CdSn2Br6 (C2/m) was studied in rVV10, where its electron band mass equals 0.54 m₀.
TiSi2C3 (P3m1) was studied in DFT-r2SCAN (remark: without LO-TO splitting), where its maximum zone-center phonon frequency (no LO-TO splitting) equals 892 cm^-1.
AuAlTe2 (I-42d) (on the lattice of AuGaTe2) was studied in DFT-r2SCAN, where its average distance from each atom to its closest neighbor equals 2.670 Å and its mean Al-site bond distance (CN = 4) equals 2.646 Å.
Within optB88-vdW, NaGaIn2Cl6 (R-3) is found to have an electron band mass of 0.84 m₀.
AuHfMoZr (F-43m, #216) was studied in BEEF-vdW (remark: without LO-TO splitting), where its maximum zone-center phonon frequency (no LO-TO splitting) equals 184 cm^-1.
Within DFT-PBEsol, AlMgY (Imma, #74) (on the lattice of CaMgAl) is found to have a ρ(300 K) of 37.4 μΩ·cm.
Within DFT-PBEsol, AlAsPSc (R3m, #160) (-0.5% biaxial strain in the (11-20) plane) is found to have a minimum optical phonon frequency ω_min at the Γ point (imaginary modes negative) of 17.59 cm^-1, a mean high-frequency relative permittivity of 9.383 and a directionally averaged long-wavelength refractive index of 3.063.
O3RaTi (Pm-3m, #221) (on the lattice of RaHfO3) was studied in DFT-HSE06, where its computed energy gap equals 2.79 eV.
Ba3SrTaNbO9 (P3m1) was studied in DFT-r2SCAN (remark: doubtful: two programs disagree under PBEsol), where its electron band mass equals 0.94 m₀.
Within DFT-HSE06, ordered GaP0.25Sb0.75 (R3m, #160) is found to have an average DOS within approximately ±0.2 eV of the Fermi level of 0.019 states/eV per atom.
Ag2Co3Cu3 (P3m1, #156) was studied in PET-OMat-S (machine-learned potential) (remark: without LO-TO splitting), where its maximum zone-center phonon frequency (no LO-TO splitting) equals 289 cm^-1.
Within DFT-PBEsol, BGa5P6 (Pmm2, #25) is found to have a computed energy gap of 0.82 eV.